First-principles data

Within r²SCAN, the (111) Nb4Bi5KO18 surface (Cm) is found to have a surface energy of 0.81 J m-2. PdGe (P4/nmm) was studied in r²SCAN, where its E_f equals -0.35 eV atom⁻¹.